First-principles data

Crystal	Space group	System	Functional	Remark	Result
ordered AlP₀.₈Sb₀.₂	R3m	-	r2SCAN	-	formation energy per atom -0.6 eV/atom
C₆H₁₂N₂S₄	P-1	-	TASK	doubtful	electron effective mass 0.73 m_e
Sr₃Bi₂S₄Te₂	R-3m	-	DD-RSH-CAM+SOC	-	calculated smallest direct gap 0.815 eV
C₁₇H₂₂B₁₀	P-1	at 0.5 GPa	rVV10	without LO-TO splitting	highest optical phonon frequency at Γ 3148 cm⁻¹
Ni₂SiO₄ spinel	-	-	r2SCAN	-	magnetic moment per atom 0.6 μ_B/atom
Au₃PS₄	P-43m	-	GAM	-	volume per atom 23 Å³ per atom
ordered Sn₀.₈Si₀.₂C	R3m	on the lattice of Ge4SiC5	r²SCAN+rVV10	-	mean nearest-neighbor separation 1.905 angstrom; average Sn-site bond length (first coordination sphere) 2.043 angstrom
C7H8N4Te	P21	-3% biaxial strain in the (010) plane	r²SCAN+D3(BJ)	-	volume per atom 11 Å³ per atom
Nb₂SiC	P6₃/mmc	-	PET-OMAD-S (machine-learned potential)	-	isotropic shear modulus μ (Hill approximation) 104.5 GPa; Hill Young's modulus EH 266.6 GPa; elastic stiffness c11 286.6 GPa; elastic stiffness c12 126.2 GPa; elastic stiffness c13 163.9 GPa; elastic stiffness c33 310.9 GPa
Rh₄NiAg₅	P3m1	-	PET-OMat-S (machine-learned potential)	-	volume per atom 16 Å³ per atom
Sr₂LaSnO	P4/mmm	-	OFR2	-	density of states within about 0.2 eV of the Fermi energy 0.483 states/eV per atom
ordered In₀.₅Ga₀.₅P₀.₅As₀.₅	Cm	+2% uniaxial strain along [001]	MACE-MPA-0 (machine-learned potential)	-	strain energy 2.414 meV/atom; uniaxial stress σ (positive in tension) 1.534 GPa
ordered Ga₀.₈₇₅Al₀.₁₂₅Se₀.₆₂₅S₀.₃₇₅	P3m1	+4.5% shear strain between [1-100] and [11-20]	rev-vdW-DF2	-	hole eff. mass (directional harmonic avg.) 0.298 m_e; strain energy 5.412 meV/atom; shear stress σs 1.618 GPa
Zn₆S₂SeTe₃	P3m1	-	Stillinger-Weber (force field)	-	isotropic shear modulus μ (Hill approximation) 34.94 GPa; Hill Young's modulus EH 92.69 GPa; elastic stiffness c11 161.4 GPa; elastic stiffness c12 77.72 GPa; elastic stiffness c13 54.86 GPa; elastic stiffness c33 119.3 GPa
RhCo₃	P-6m2	-1% uniaxial strain along [0001]	PBEsol	-	average lateral strain 0.236 %
Pd3Ni3Cd2	Pmmm	-	PBEsol+DMFT	-	max. long-lived d moment (PM state) 0.754 Bohr magnetons; largest unscreened (instantaneous) d-shell local moment 1.026 Bohr magnetons; mass enhancement m*/m 5.473